{"compound": "S⁻ formation from gas-phase AsS by electron attachment with loss of atomic As", "method": "B2GP-PLYP-D3(BJ)//ωB97X-D3(BJ)", "remark": "not checked against measurements", "thermochemical threshold E_th(0 K) [eV]": 1.92}
{"compound": "4H-SiC(000-1) with bilayer-height steps and H termination away from the reaction site", "system": "reaction F* + H* → HF(g) (recombinative desorption) at an atom of a step's edge and a top atom bonded to it (Si-F and C-H), surface cell area 2.62 nm²", "method": "r2SCAN+rVV10", "remark": "not checked against measurements", "overall reaction energy, products separated [eV]": 4.45, "ΔE_rxn (adsorbed products, before desorption) [eV]": 4.12, "ΔE_des of the gaseous product [eV]": 0.34}
{"compound": "N on O's site in amorphous In-Ga-Zn oxide (In:Ga:Zn = 10:1:1)", "system": "at an O site originally bonded to Zn at 2.03 Å, In at 2.13 Å, In at 2.16 Å, In at 2.37 Å, Fermi level at the conduction band minimum, against ½N2 and ½O2", "method": "DFT-HSE06", "remark": "a learned potential made the glass; not checked against measurements, and a related check on crystals missed; one site in one model", "energy of formation for charge state -1 [eV]": 3.90}
{"compound": "TiSi2 (titanium disilicide)", "space_group": "Fddd, orthorhombic", "system": "Mg_Ti, a < b < c", "method": "RPBE + defect scattering theory", "remark": "not checked against measurements", "orientationally averaged specific residual resistivity (dilute limit) [μΩ cm per at.%]": 30.0}
{"compound": "gas-phase reaction Ir(acac)(cod) → Ir(CH3)(cod) + CH3C(O)CHCO", "system": "acac: acetylacetonate, cod: 1,5-cyclooctadiene", "method": "ωB97M-V//PBE0-D3(BJ)", "remark": "not checked against measurements", "Δ_rH(298 K) [kJ/mol]": 317.3}
{"compound": "threefold-coordinated C atom (Si_3≡C•) near the interface of SiO2 on polar 4H-SiC faces", "system": "0.8 Å into the 4H-SiC from interface 2, the C face, (000-1), of 4H-SiC against SiO2, total charge 0, reaction: C-H + H2O → C-OH + H2", "method": "r2SCAN + transition-state theory with a kT/h prefactor", "remark": "one path at one site in one model; the reactants have a lower arrangement; not checked against measurements", "lg(k_f/s⁻¹), ZPE-corrected, at 125 °C": -61.0, "lg(k_f/s⁻¹), ZPE-corrected, at 400 °C": -30.6}
{"compound": "aqueous conversion of [Ni(C2H3O2)2(H2O)3] (distorted octahedral, triplet, ligand bound by 3 carboxyl O) to [Ni(C2H3O2)2(H2O)4] (octahedral, triplet, ligand bound by 2 carboxyl O)", "system": "balanced by liquid water; ligand, in any protonation state: acetate", "method": "r2SCAN-D4/SMD//B3LYP-D4 with no outer waters", "remark": "not checked against measurements", "standard-state Gibbs free energy change (25 °C) [kJ/mol]": -0.7}
{"compound": "surface-fluorinated (-111)-oriented monoclinic HfO2 (fluorine areal density 18.3 nm⁻²)", "system": "surface Hf atom (bonded to 4 F and 4 O; 2.2 Å below the adsorbate-free surface's top heavy atom) beside intact adsorbed HCOOH, adsorbed at an areal density of 0.76/nm²", "method": "HSE06 ΔSCF on r2SCAN+rVV10 geometries", "remark": "its lab check passed, but had no case like this; the surface is metastable, as it has a lower form; its calibration, in a metal, may not carry over; a bond of the surface opens; less sure for a transition metal in a compound", "Hf 4f7/2 BE (vs. E_vac of the adsorbate-free surface, one-point calibration to experiment) [eV]": 24.88}
{"compound": "F interstitial at the coincidence-site-lattice interface between NiAl(110) and Si-terminated 3C-SiC(111)", "system": "preferred interstitial site, one solute in every 1.16 nm², 10:14 surface cells coincident, 10.9° twist, SiC lattice strained by 1.4% and -0.6%", "method": "DFT-r2SCAN", "remark": "not checked against measurements; an idealized interface, with no sites tried inside the SiC", "ΔE_seg (bulk interstitial reference in NiAl, negative = segregation favored) [eV]": -2.90}
{"compound": "interstitial C at the Σ11 (113)[1-10] symmetric tilt grain boundary in fluorite CoSi2", "system": "2.13 solute atoms per nm²", "method": "LAK + Landauer transport", "remark": "the same calculation in r2SCAN missed its lab check on pure metals' clean boundaries; may not be converged", "change in specific resistance relative to the clean grain boundary [fΩ m²]": 0.3, "Sharvin-corrected specific resistance [fΩ m²]": 2.36, "mean electron reflection probability [%]": 65.2, "specific Landauer conductance (per unit area) [×10¹⁵ S/m²]": 0.2766}
{"compound": "an O vacancy with added 2 F near the interface of amorphous Al2O3 on amorphous In3GaZn2O8", "system": "0.4 Å into the amorphous Al2O3 from interface 1", "method": "DFT-HSE06", "remark": "one site in one model", "net spin magnetic moment in charge state 0 [μB]": 0.00}
{"compound": "amorphous SiO2 with 4.1 OH per nm²", "system": "reaction O-H* + O-Ru(C5H5)* → (O)2Ru* + CpH (later ligand exchange; following O-H* + RuCp2 → O-Ru(C5H5)* + CpH; the grafted Ru is bonded to one O and one OH of the surface), 1.45 nm² cell", "method": "RPBE//r2SCAN+rVV10", "remark": "not checked against measurements; may be largely strain; one patch of a glass that a learned potential made", "overall reaction energy, products separated [eV]": 2.95, "ΔE_rxn (adsorbed products, before desorption) [eV]": 0.95, "ΔE_des of the gaseous product [eV]": 2.00}
{"compound": "Br–H bond scission in adsorbed HBr on Mo(110) with a Br precoverage of 6.2 × 10^14 cm⁻²", "system": "1.12 nm² surface supercell", "method": "harmonic transition-state theory on rev-vdW-DF2", "remark": "this method missed its lab check on clean surfaces' barriers; any barrier to entering the layer is left out; the saddle is mainly another motion than the bond's breaking", "log10 of the reactive uptake coefficient at 300 °C, excluding site blocking by the layer": 0.0}
{"compound": "Si2H6 adsorbed on Si-terminated NiSi2(111) precovered with 3.3 acac per nm²", "system": "1.54 nm² cell, acac: acetylacetonate", "method": "r2SCAN+rVV10//rev-vdW-DF2", "remark": "the same calculation in rev-vdW-DF2 missed its lab check on clean surfaces; the clean surface's cell may differ in width", "change in E_ads with respect to the pristine surface (positive = less strongly bound) [eV]": 0.05}
{"compound": "aqueous Si-O scission with HF2⁻ as the etching species (Si(OSiH3)F2-OSiH3 cluster for SiO2)", "system": "1 M etchant, 3 more waters treated explicitly, associative channel", "method": "LC-ωPBE-D3(BJ)/SMD//B3LYP-D4", "remark": "this method missed its lab check", "free energy of activation ΔG_act (25 °C, max. rise from reactants or any prior minimum) [kJ/mol]": 33.8, "log10(k_Eyring/s⁻¹) per bond at 25 °C with 1 mol/L etchant": 6.9}
{"compound": "Ga2O3 in the amorphous state", "system": "O atom (bonded to 3 Ga at 1.84 to 1.90 Å), pristine, quenched model 4", "method": "LAK on r2SCAN geometries", "remark": "such values missed their lab check; a learned potential made the glass", "oxygen-17 quadrupolar coupling C_Q [MHz]": 5.84}
{"compound": "hydrogen-terminated silicon (110) surface with one H atom on each topmost Si", "system": "reaction Si2H6 → SiH2(SiH3)* + H* (opening one of the surface's Si-Si bonds), 1.25 nm² surface unit cell", "method": "HSE06-D3(BJ)//r2SCAN+rVV10", "remark": "not checked against measurements", "adsorbed-product state energy with respect to the isolated reactants [eV]": 0.57}
{"compound": "interstitial H in non-crystalline In-Zn oxide of metal ratio In:Zn = 1:1", "system": "average over sites", "method": "r2SCAN + transition-state theory", "remark": "a learned potential made the glass; not checked against measurements", "log10 of the proton hop rate (s⁻¹) to another O, lowest-barrier hop, charge state +1, 100 °C": 4.7, "log10 of the proton hop rate (s⁻¹) to another O, lowest-barrier hop, charge state +1, 250 °C": 7.1, "log10 of the proton hop rate (s⁻¹) to another O, lowest-barrier hop, charge state +1, 400 °C": 8.2}
{"compound": "the aqueous cleavage of the Ge-O bond of Ge(OH)3-OSiH3 (a cluster model of SiGe's oxide) by H2O2 (keeping its O-O bond)", "system": "3 further explicit waters, etchant at 1 mol/L, associative path", "method": "r2SCAN-D4/SMD//B3LYP-D4", "remark": "this method missed its lab check", "free energy of activation ΔG_act (25 °C, max. rise from reactants or any prior minimum) [kJ/mol]": 53.9, "log10(k_Eyring/s⁻¹) per bond at 25 °C with 1 mol/L etchant": 3.4}
{"compound": "reaction MoCl5(g) → MoCl4(g) + Cl(g)", "method": "r2SCAN-D4//ωB97X-D3(BJ)", "remark": "not checked against measurements", "dissociation energy at 0 K [eV]": 2.08}
{"compound": "wurtzite Al0.75Sc0.25N containing 8.33 at.% lanthanum relative to total cations", "system": "(0001) film, ε_xx = ε_yy = 0%, single SQS cell (Al32Sc12La4N48), single ferroelectric domain", "method": "r2SCAN+rVV10", "remark": "this method missed its lab check", "d33,f along the film normal [pm/V]": 9.66}
{"compound": "Be12Pd", "space_group": "I4/mmm, tetragonal", "system": "cell and coordinates from the r²SCAN meta-GGA", "method": "DFT-PBEsol", "average carrier speed at the Fermi level [×10⁵ m/s]": 6.30}
{"compound": "Os-for-Mo substitution in a freestanding 2H-phase MoSe2 monolayer", "method": "DFT-HSE06", "remark": "a hybrid suits the metal reservoir poorly; not checked against measurements", "formation energy for charge state q = 0, with μ_Os from hexagonal close-packed Os and μ_Mo from body-centered cubic Mo [eV]": 2.77}
{"compound": "the reaction CHCHCH* → C2H2* + CH* on Si-terminated PtSi(011) (axes b < a < c)", "method": "r2SCAN+rVV10//rev-vdW-DF2", "remark": "the same calculation in rev-vdW-DF2 missed its lab check; the surface itself rearranges", "forward activation barrier from the adsorbed reactant [eV]": 2.62}